Compound & Symmetry & System & Method & Remark & Result \\
\hline
CaZr₃C₂N₂ & R-3m, no. 166 & (01-15) facet & DFT (r2SCAN) & - & electron work function 2.68 eV \\
HfSnO₄ (hafnium tin oxide) & Cmmm, no. 65 & - & DFT (r2SCAN) & - & ΔH_f -2.81 eV/atom \\
Ac₃GeN & Pm-3m, no. 221 & (110) facet & DFT (r2SCAN) & perhaps lowered by a distortion & specific surface energy 0.54 J/m^2 \\
BaLaO & P4/nmm & - & DFT (r2SCAN) & - & bulk modulus K 22 GPa \\
InAl₃P₄ (indium aluminum phosphide) & P-43m, no. 215 & (110) facet & DFT (r2SCAN) & - & specific surface energy 0.95 J/m^2 \\
Cs₅RbPtTe₂ (cesium rubidium platinum telluride) & Pm, no. 6 & - & r2SCAN+rVV10 & - & magnetization M 0.00 μB per atom \\
Cd₃TeO₆ & R-3, no. 148 & - & hybrid DFT (HSE06) & - & cell volume per atom 13.6 Å^3/atom \\
FeGaV₂O₈ (iron gallium vanadium oxide) & C2/m, no. 12 & - & r2SCAN+U & - & magnetization M 0.00 μB per atom \\
Ca₂Al₂SiO₇ & Cc, no. 9 & - & an estimate of Ce³⁺'s light (r2SCAN+U ΔSCF and a learned potential's force constants) & in a strongly distorted host & estimated ΔE_Stokes(Ce³⁺) 0.33 eV; estimated spectral width of each of the two luminescence bands of trivalent cerium at 300 K 240 meV \\
CsSr₃Nb₈O₁₆ (cesium strontium niobium oxide) & Pm, no. 6 & - & DFT (r2SCAN) & - & bulk modulus K 143 GPa \\
MoSb₂O₈ & P-1, no. 2 & - & hybrid DFT (HSE06) & - & calculated lowest direct bandgap 1.99 eV \\
Lu₃Ru₄Ge₁₃ (lutetium ruthenium germanide) & Pm-3n, no. 223 & (110) facet & DFT (r2SCAN) & - & specific surface energy 1.13 J/m^2 \\
ScNb₃Mo₂N₆ (scandium niobium molybdenum nitride) & P-6, no. 174 & - & DFT (r2SCAN) & - & bulk modulus K 321 GPa \\
Na₁₈MnV₅Cl₃₆ (sodium manganese vanadium chloride) & P2, no. 3 & - & hybrid DFT (HSE06) & - & calculated E_gap 1.59 eV \\
Sc₁₅VReRu₈Pt₇ & R3m, no. 160 & (21-34) facet & DFT (PBEsol) & - & specific surface energy 2.17 J/m^2 \\
intermetallic ZrRe₂₄Ga₄ & I-43m, no. 217 & - & DFT (r2SCAN) & - & cell volume per atom 15.2 Å^3/atom \\
Cs₄Fe₅Ge₄Si₃O₂₄ & P-1, no. 2 & - & r2SCAN+U & the magnetic order is undecided & magnetization M 0.15 μB per atom \\
Mg5Tc2N8 & Pm & - & DFT (r2SCAN) & - & modulus of rigidity 45 GPa; Young's modulus (Y) 118 GPa \\
Rb₃La₂Ta₃O₁₂ (rubidium lanthanum tantalum oxide) & Ia-3d, no. 230 & - & hybrid DFT (HSE06) & - & ΔH_f -2.90 eV/atom \\
MgBe₃Se₄ (magnesium beryllium selenide) & Amm2, no. 38 & - & hybrid DFT (HSE06) & - & calculated E_gap 3.41 eV \\
Sr₂Ta₂O₇ (strontium tantalum oxide) & Fd-3m, no. 227 & - & r2SCAN+rVV10 & - & mass per unit volume 7.22 g/cc; E_hull (compound itself excluded from the hull) 53 meV/atom; atomization energy per atom 7.01 eV/atom \\
intermetallic Sc₄Ag₃Ga & P4/mmm, no. 123 & - & DFT (r2SCAN) & - & cell volume per atom 19.7 Å^3/atom \\
Ti₅Se₄ (titanium selenide) & I4/m, no. 87 & - & DFT (r2SCAN) & - & cell volume per atom 18.5 Å^3/atom \\
BiAl(BO₃)₂ & R-3, no. 148 & - & hybrid DFT (HSE06) & - & cell volume per atom 10.2 Å^3/atom \\
Ta₁₃ZnC₁₄ (tantalum zinc carbide) & R-3, no. 148 & - & DFT (r2SCAN) & - & magnetization M 0.00 μB per atom \\
MgHg₂ZnTe₄ (magnesium mercury zinc telluride) & I-42m, no. 121 & (001) facet & RPBE & relaxed again to a volume 9% larger than its try's & E_ads(H) from RPBE 1.14 eV; ΔE_OH* (RPBE) 1.17 eV; RPBE-calculated ΔE_ads(H) − ΔE_ads(OH) -0.04 eV \\
CaHf₇S₁₂ (calcium hafnium sulfide) & Cmcm, no. 63 & - & DFT (r2SCAN) & - & magnetization M 0.00 μB per atom \\
Ni₂₆Bi₁₅S₁₆ (nickel bismuth sulfide) & P1, no. 1 & (001) facet & RPBE & relaxed again to a volume 9% larger than its try's & E_ads(H) from RPBE -0.11 eV \\
Lu2Mg2Ga2HfGeO12 & Ibca & (001) surface & DFT (r2SCAN) & - & specific surface energy 1.47 J/m^2 \\
W2NiPt3 & Pmma & - & DFT (r2SCAN) & - & magnetization M 0.00 μB per atom \\
MgV₂O₆ (magnesium vanadium oxide) & C2/m, no. 12 & - & PBE0 & - & calculated E_gap 5.04 eV \\
Li2MgHfO4 & P2/c & - & DFT (r2SCAN) & - & magnetization M 0.00 μB per atom \\